First-principles data

## vacancy on an As site with H incorporated, near the interface of Al2O3 on GaAs(001) with As termination, 0.7 Å below the upper Al2O3/As-terminated GaAs(001) interface (interface 1), in the GaAs
HSE06 results
remark: one site in one model; includes a wider rearrangement of the stack; the defect moves or rebonds away from this site; its depth differs with its charge; not checked against measurements
binding energy (positive if bound) relative to interstitial H 7.3 Å into the GaAs (Fermi level at mid-gap of GaAs): 2.13 eV
binding energy (positive if bound) relative to interstitial H 7.3 Å into the GaAs (Fermi level at the CBM of GaAs): 1.72 eV

## activated complex through which SnH2Cl2 and SiH4 exchange ligands in the gas phase to form SnH3Cl and SiH3Cl, singlet reaction channel
ωB97X-D3(BJ) results
Sn-Cl distance (breaking bond): 2.65 Å
Sn-Cl Mayer bond order (breaking bond): 0.45
Si-H distance (breaking bond): 1.66 Å
Si-H Mayer bond order (breaking bond): 0.48
Sn-H distance (forming bond): 1.83 Å
Sn-H Mayer bond order (forming bond): 0.45

## metathesis reaction TaF5 + Ga(CH3)3 → Ta(CH3)F4 + Ga(CH3)2F in the gas phase
ωB97X-D3(BJ) results
Ta-F distance (reacting bond in the first reactant): 1.85 Å
Ta-F Mayer bond order (reacting bond in the first reactant): 1.07
Hirshfeld charge on the Ta in the first reactant: 1.04 e
Ga-C distance (reacting bond in the second reactant): 1.97 Å
Ga-C Mayer bond order (reacting bond in the second reactant): 1.03
Hirshfeld charge on the Ga in the second reactant: 0.52 e

## reaction Ir(MeCp)(chd)* → Ir(chd)* + (MeCp)* on Ir(211), chd: 1,3-cyclohexadiene
optB88-vdW//rev-vdW-DF2 results
remark: the same calculation in rev-vdW-DF2 missed its lab check; an adsorbate's ring lies on the surface, and has nearly left its metal
activation barrier from the adsorbed reactant: 0.89 eV

## amorphous mixed oxide of indium, gallium and zinc in the atomic proportions 5:1:6, O atom (bonded to 1 In and 3 Zn; 2.89 Å from the defect) at interstitial H (charge +1; as a hydroxyl; nearest metals In at 2.6 Å, Zn at 2.7 Å, In at 2.8 Å, In at 2.8 Å and Ga at 2.9 Å)
HSE06 on r2SCAN geometries results
remark: such values missed their lab check; a learned potential made the glass
quadrupole coupling C_Q of ¹⁷O: -1.60 MHz

## Ge adatom on free-standing monolayer 2H-MoTe2
r2SCAN+rVV10 results
remark: not checked against measurements
formation energy when neutral (from diamond-structure Ge): 2.73 eV

## α-cristobalite SiO2(101) slab bearing 4.9 single silanols (≡Si-OH) per square nanometer of surface, band of the Si-O stretch of OH bonded to Si (mixed with the motion of the slab's own bonds; the lower in wavenumber of 2 such; 2 modes per cell) at the reacting site after the step O-H* + SiMe3(OMe) → O-SiMe2(OMe)* + CH4, computational cell 1.6 nm² in area
PBEsol results
remark: the product may have lower forms
mean length of the stretching bonds: 1.631 Å

## baddeleyite (zirconium dioxide), Y–F defect pair (Y_Zr–F_i), charge -2, atom: F with 2 Zr at 2.22 to 2.28 Å, 7 O at 2.35 to 2.78 Å and 1 Y at 2.43 Å, part of the defect
HSE06 ΔSCF on r2SCAN geometries results
remark: such values missed their lab check, which had only other elements
core-level F 1s binding-energy shift (relative to F on O's site at charge +1): -2.11 eV

## GaF3(01-12) with one added GaF3 unit, ligand transfer F* + HCl → Cl* + HF, which hands Cl to the added Ga atom (originally bonded to 6 F), periodic surface cell, 2.01 nm² in area
ωB97M-V//r2SCAN+rVV10 results
remark: not checked against measurements; a surface atom is also pulled from its site; the product has a lower form
reaction energy (from the separated reactants to the separated products): 0.04 eV
desorption energy of the gaseous product: 1.32 eV

## TiN(111) terminated by a full O layer occupying the next N lattice sites, with one O in three bearing H, reaction O-H* + WF6 → O-WF5* + HF (first ligand exchange), slab model with a 0.93 nm² lateral cell
rev-vdW-DF2//r2SCAN+rVV10 results
remark: not checked against measurements
adsorption energy before reaction (negative if bound): -0.76 eV
reaction energy (from the separated reactants to the separated products): 0.01 eV
reaction energy (from the separated reactants to the adsorbed products, before desorption): -0.43 eV
desorption energy of the gaseous product: 0.44 eV

## m-HfO2(001) on a-SiO2, Hf atom (bonded to 6 O at 1.99 to 2.24 Å; 2.1 Å from the defect's centre; 1.1 Å into the monoclinic HfO2 from the interface) at an O vacancy (charge +2; 0.6 Å into the amorphous SiO2 from the interface) in a stack
r2SCAN ΔSCF on HSE06 geometries results
remark: atoms' shifts narrowly missed their lab check; one small model of the interface; the frozen core made Hf's shifts 21% too large in test molecules
core-level Hf 4f binding-energy shift (relative to the mean line inside the monoclinic HfO2 without the defect): 1.29 eV

## CHOH adsorbed on Rh(211) precovered with 5.6 Cl per nm², 1.07 nm² cell
rev-vdW-DF2 results
net Bader charge on the adsorbate: 0.01 e
work function change on adsorption: -0.11 eV
highest harmonic wavenumber of the adsorbate: 3302 cm-1

## hafnium diboride (P6/mmm), N bound to the Hf vacancy, relative to the defect-free crystal, N adjacent to 2 B, NH3 as N source and H2 as by-product, pure Hf as reservoir for the removed Hf
r2SCAN+rVV10 on rescaled r2SCAN geometries results
remark: not checked against measurements
solution energy (without zero-point energy): 8.38 eV
solution energy (with zero-point energy from r2SCAN): 7.96 eV

## bare β-Ga2O3(010), etch step PF3(g) → F (on 2 Ga) + PF2 (on 1 Ga and 1 O), with the surface's Ga-O parted (PF3 breaking its P-F bond), 1.37 nm² cell
HSE06-D3(BJ)//r2SCAN+rVV10 results
remark: not checked against measurements; the adsorbed state is a chemically bound adduct; the path starts from an adduct; the surface is metastable, as it has a lower form
adsorption energy before reaction (negative if bound): -1.16 eV

## bilayer of H-MoSeTe (Te-Mo-Se from the bottom) on H-MoSeTe (Se-Mo-Te from the bottom) midway between AbA BaB and AbA CbC stacking, stacking listed bottom to top, anions in uppercase
LDA results
remark: not checked against measurements
energy relative to AbA BaB stacking: 52.28 meV per unit cell
interlayer spacing between the facing atomic planes: 3.655 Å

## amorphous In-Ga-Zn oxide (In:Ga:Zn = 2:1:2), In atom (bonded to 5 O; 2.98 Å from the defect) at interstitial H (charge -1; as a hydroxyl; nearest metals In at 2.6 Å, In at 2.7 Å, Ga at 2.7 Å, In at 2.8 Å and In at 3.0 Å)
LAK on r2SCAN geometries results
remark: such values missed their lab check, which had only other elements; a learned potential made the glass; it may ionize in a larger cell; metals trap two of the electrons, and in HSE06 such forms are almost never as stable as charge +1; includes a lasting rearrangement of the glass
quadrupole coupling C_Q of ¹¹⁵In: -164 MHz

## extra Sn atom in organosilicate glass (SiCOH) with one methyl group to each Si, q = +2, midgap Fermi level, mean over the most stable site in each supercell
HSE06 on r2SCAN geometries results
remark: not checked against measurements; the glass is a bond-switching model
solution energy (against a free Sn atom): 0.90 eV

## gaseous WI6, name: tungsten hexaiodide
r2SCAN-D4//ωB97X-D3(BJ) results
remark: not checked against measurements; the neutral has a lower form; this method's vertical and adiabatic electronic energies are in an impossible order, so at least one is poor
adiabatic electron affinity: 3.95 eV

## GaSb:Ge (F-43m, [Ge] = 1.1×10²¹ cm⁻³, 6.25% of the Ga sublattice), neutral dopants in a periodic supercell, lattice constants fixed at the undoped r2SCAN+rVV10 values, without SOC
r2SCAN results
remark: not checked against measurements
spectral weight kept by the unfolded band (at the Fermi surface): 56 %
share of the band on Ge (at the Fermi surface): 14 %
share of the band on the replaced atom before doping (at the Fermi surface): 2.9 %

## silicon oxidation by aqueous H2O2 in the cluster approximation (Si-Si bond of Si(SiH3)(OH)2-SiH3), 6 additional explicit water molecules, 1 M etchant, stepwise oxidation
LC-ωPBE-D3(BJ)/SMD//B3LYP-D4 results
remark: this method missed its lab check; in ωB97M-V/SMD it lies below a neighboring minimum, so is no barrier from that side
Gibbs energy of the first transition state relative to the separated reactants (Si-O forms and H transfer, 25 °C): 67.9 kJ/mol

## alpha-Al2O3 (R-3c), F on O's site next to Zr on Al's site, charge -1, spin 1/2, about C1 symmetry, nucleus: O with 4 Al at 1.86 to 1.99 Å, 3.27 Å from the atom with the most spin
HSE06 results
principal ¹⁷O hyperfine value (smallest in size): -19.6 MHz
principal ¹⁷O hyperfine value (middle in size): -20.1 MHz
principal ¹⁷O hyperfine value (largest in size): -26.8 MHz
core-polarization part of the isotropic ¹⁷O hyperfine coupling: 1.22 MHz

## InGaZnO4 in the amorphous state, O atom (bonded to 3 In; 2.67 Å from the defect) at an O vacancy with one H 2.3 Å away (charge +1; as H on metal; the missing O was bonded to 1 In, 1 Ga and 2 Zn; the metals nearest to the vacant site are Ga at 2.0 Å, Zn at 2.2 Å, Zn at 2.4 Å, In at 3.0 Å and Ga at 3.1 Å)
r2SCAN results
remark: such values missed their lab check; a learned potential made the glass
quadrupole coupling C_Q of ¹⁷O: 4.87 MHz
field-gradient asymmetry η: 0.53

## zinc-blende gallium(III) phosphide, Zn–H defect pair (Zn_Ga–H_i), charge -1, spin 1/2, about Cs symmetry, nucleus: Zn with 4 P at 2.33 to 2.42 Å and 1 H at 2.44 Å, part of the defect, 3.89 Å from the atom with the most spin
r2SCAN on HSE06 geometries results
remark: this charge is never the stable one
quadrupole coupling eQVzz/h of ⁶⁷Zn: 12.1 MHz
net spin on the atom (in its Voronoi cell): 0.034 electrons

## baddeleyite-type hafnia, N–Y defect pair (N_O–Y_Hf), charge +3, spin 1/2, on the O site with 3 Hf at a mean 2.08 Å, about C1 symmetry, nucleus: Hf with 7 O at 2.03 to 2.31 Å, 3.08 Å from the atom with the most spin
r2SCAN on HSE06 geometries results
remark: the isotropic part lacks core polarization
isotropic ¹⁷⁷Hf hyperfine coupling a: 22.7 MHz
axial ¹⁷⁷Hf hyperfine coupling b (A∥ = a + 2b): 1.97 MHz

## 180°-rotated stack of CdI2-type monolayer ZnBr2 on monolayer PtSe2 with AbC BaC registry, stacking listed bottom to top, anions in uppercase, layers strained to a common in-plane lattice constant
optB86b-vdW results
remark: not checked against measurements
valence band maximum relative to the vacuum above: -5.697 eV
conduction band minimum relative to the vacuum above: -4.341 eV

## amorphous In-Zn-O with In:Zn = 1:3, Zn atom (bonded to 4 O; 3.03 Å from the defect) at an O vacancy holding one H (charge -1; as H on metal; the missing O was bonded to 1 In and 3 Zn; nearest metals Zn at 1.9 Å, Zn at 2.1 Å, Zn at 2.1 Å, In at 2.2 Å and Zn at 3.1 Å)
LAK on r2SCAN geometries results
remark: such values missed their lab check; a learned potential made the glass; it may ionize in a larger cell; metals trap two of the electrons, and in HSE06 such forms are almost never as stable as charge +1
quadrupole coupling C_Q of ⁶⁷Zn: 38.4 MHz

## gas-phase TS for protolytic formation of SiH3OCH2CH3 from SiH3N(CH3)2 and CH3CH2OH with release of HN(CH3)2, singlet reaction channel
ωB97X-D3(BJ) results
Si-N distance (breaking bond): 1.86 Å
Si-N Mayer bond order (breaking bond): 0.79
H-O distance (breaking bond): 1.24 Å
H-O Mayer bond order (breaking bond): 0.45
Si-O distance (forming bond): 2.07 Å
Si-O Mayer bond order (forming bond): 0.48

## rhombohedral LAO (R-3c), N–H defect pair (N_O–H_i), charge 0, C1 symmetry, local vibrational mode: the 2nd highest of 2, a bend or wag of H across its bond to N
PBEsol at r2SCAN's lattice results
harmonic wavenumber: 1019 cm-1

## clean aluminum (111) surface, ordered monolayer of the phosphonic acid C10H6F17O3P (R-PO(OH)2 → RPO3* + H2, R = 1H,1H,2H,2H-perfluorodecyl), grafting density 2.42 molecules/nm², 1 per simulation cell
r2SCAN+rVV10 on rev-vdW-DF2 geometries results
remark: not checked against measurements
work function of the uncoated surface: 4.16 eV

## gaseous Zr(NMe2)3, name: tris(dimethylamido)zirconium
binary-encounter-Bethe (BEB) theory on G0W0 levels//ωB97X-D3(BJ) results
remark: not checked against measurements
peak total electron-impact ionization cross section: 32.8 Å²
electron energy at the peak of the ionization cross section: 70 eV

## product complex of the gas-phase protolysis MoHCp(CO)3 + N2H4 → MoH(NH2NH)(CO)3 + CpH, total electron spin 0
ωB97M-V//ωB97X-D3(BJ) results
remark: not checked against measurements
enthalpy at 298 K relative to the separated reactants: 109.6 kJ/mol

## attack of OH⁻(aq) that breaks the Ti–O bond of Ti(OSiH3)2(OH)-OSiH3 (a cluster representing titanium silicate), 1 M etchant, +3 explicit H2O, hydrolytic cleavage
ωB97M-V/C-PCM//B3LYP-D4 results
remark: this method missed its lab check; includes the metal's uptake of water; the metal may hold too few waters; forms with a further bridge, which can be much lower, were left out
Gibbs energy of the reactant complex relative to the separated reactants (25 °C): -27.5 kJ/mol
Gibbs energy of the transition state relative to the separated reactants (Ti-O breaks, 25 °C): -5.8 kJ/mol
Gibbs energy of the product complex relative to the separated reactants (25 °C): -20.7 kJ/mol